Calculated properties

r2SCAN gives Pt$_3$Ga (space group #127) a theoretical density of 18.07 g/cm³, an energy relative to competing phases of -36 meV per atom and a DOS at E$_F$ of 0.57 per eV per atom. r2SCAN predicts that Tl$_4$OBr$_2$ (space group #139) has a theoretical density of 6.85 g/cm³ and an energy relative to competing phases of 141 meV per atom. PBE predicts that PdHgCd$_2$ (space group #139) has a theoretical density of 11.27 g/cm³, an energy relative to competing phases of 70 meV per atom, an energy of cohesion of 1.50 eV/atom and a DOS at E$_F$ of 0.30 per eV per atom. optB86b-vdW gives PdPS (space group #60) a theoretical density of 5.15 g/cm³ and an energy relative to competing phases of -58 meV per atom. Experimentally, it has a density of 5.13 g/cm³ (single crystal, directly measured). r2SCAN gives ThAu$_2$Al$_2$ (space group #139) a theoretical density of 11.08 g/cm³, an energy relative to competing phases of 26 meV per atom, an energy of cohesion of 4.74 eV/atom and a DOS at E$_F$ of 0.39 per eV per atom. PBEsol predicts that MgAg$_2$Sb (space group #63) has a theoretical density of 7.48 g/cm³ and a DOS at E$_F$ of 0.29 per eV per atom. r2SCAN predicts that Li3Si2 (space group I41/amd) has a theoretical density of 1.61 g/cm³, an energy of cohesion of 2.99 eV/atom and a DOS at E$_F$ of 0.126 per eV per atom. r2SCAN+rVV10 predicts that SrNi2Si (space group Pmmn) has a theoretical density of 5.34 g/cm³, an energy relative to competing phases of -46 meV per atom, an energy of cohesion of 4.64 eV/atom and a DOS at E$_F$ of 0.31 per eV per atom.